Simulation summary

monoclinic HfO2 (P21/c), N on O's site, charge +2, spin 1/2, on the O site with 3 Hf at a mean 2.08 Å, about C1 symmetry, nucleus: Hf with 7 O at 2.05 to 2.27 Å, 3.1 Å from the atom with the most spin by DD-PBE0 on HSE06 geometries → integrated spin magnetization in the atom's Voronoi volume 0.005 electrons
hexagonal La2O3 (P-3m1), F on O's site, charge 0, spin 1/2, on the O site with 6 La at a mean 2.73 Å, about C3v symmetry, nucleus: La with 6 O at 2.33 to 2.79 Å and 1 F at 2.79 Å, 3.73 Å from the atom with the most spin, mean of 3 alike by PBEsol on HSE06 geometries (remark: this charge is never the stable one; the defect's images may have set the spin's place) → integrated spin magnetization in the atom's Voronoi volume 0.053 electrons
diamond cubic Si, interstitial yttrium, charge 0, spin 3/2, about Td symmetry, nucleus: Si with 4 Si at 2.30 to 2.35 Å, 4.86 Å from the atom with the most spin, mean of 4 alike by HSE06 (remark: the ground state is unsure; probably depends on the cell's size) → integrated spin magnetization in the atom's Voronoi volume 0.013 electrons, s contribution to the site's PAW-sphere spin magnetisation 0.002 electrons, p-orbital spin population in the atom's PAW sphere -0.003 electrons, d-projected spin magnetization within the atom's PAW sphere 0.002 electrons
3C-CSi, interstitial nitrogen, 3C polytype, charge +2, spin 1/2, about C2v symmetry, nucleus: Si with 4 C at 1.86 to 1.89 Å, 4.38 Å from the atom with the most spin, mean of 4 alike by HSE06 → integrated spin magnetization in the atom's Voronoi volume 0.005 electrons, s contribution to the site's PAW-sphere spin magnetisation 0.001 electrons, p-orbital spin population in the atom's PAW sphere 0.003 electrons
β-N4Si3 (P63/m, no. 176), boron-on-silicon substitution, charge 0, spin 1/2, about Cs symmetry, nucleus: Si with 4 N at 1.73 to 1.75 Å, 4.13 Å from the atom with the most spin, mean of 2 alike by HSE06 → integrated spin magnetization in the atom's Voronoi volume 0.000 electrons
low quartz (O2Si), carbon-on-silicon substitution complexed with a germanium-on-silicon substitution, charge +1, spin 1/2, about C1 symmetry, nucleus: Si with 4 O at 1.60 to 1.66 Å, 1.66 Å from the atom with the most spin by PBEsol on HSE06 geometries → integrated spin magnetization in the atom's Voronoi volume -0.006 electrons
ordered Hf0.5Zr0.5O2 (Pc, no. 7), lanthanum-on-hafnium substitution, polar orthorhombic phase, Hf and Zr in alternate (001) planes, charge +2, spin 3/2, about C1 symmetry, nucleus: La with 8 O at 2.29 to 2.95 Å, part of the defect, 4.66 Å from the atom with the most spin by PBEsol on HSE06 geometries (remark: a lower, rearranged state exists; the defect's images may have set the spin's place) → integrated spin magnetization in the atom's Voronoi volume 0.051 electrons
zinc-blende Si0.5Ge0.5, interstitial fluorine, an ordered alloy, charge 0, spin 1/2, about Cs symmetry, nucleus: Ge with 4 Si at 2.38 to 2.41 Å, 3.27 Å from the atom with the most spin, mean of 2 alike by PBEsol on HSE06 geometries (remark: this charge is never the stable one) → integrated spin magnetization in the atom's Voronoi volume 0.015 electrons
InGaZnO4 (P2/m), Rh on Ga's site, Ga and Zn ordered in rows, charge +1, spin 1/2, about Cs symmetry, nucleus: Ga with 4 O at 1.88 to 1.91 Å, 3.15 Å from the atom with the most spin by DD-PBE0 on HSE06 geometries → integrated spin magnetization in the atom's Voronoi volume -0.001 electrons
monoclinic O2Zr (P21/c, no. 14), fluorine-on-oxygen substitution complexed with interstitial hydrogen, charge +1, spin 1/2, on the O site with 3 Zr at a mean 2.09 Å, about C1 symmetry, nucleus: Zr with 7 O at 2.08 to 2.25 Å, 3.25 Å from the atom with the most spin by HSE06 (remark: this charge is never the stable one) → integrated spin magnetization in the atom's Voronoi volume 0.126 electrons, s contribution to the site's PAW-sphere spin magnetisation 0.009 electrons, p-orbital spin population in the atom's PAW sphere 0.001 electrons, d-projected spin magnetization within the atom's PAW sphere 0.084 electrons, f-electron spin density integrated over the atomic PAW sphere 0.001 electrons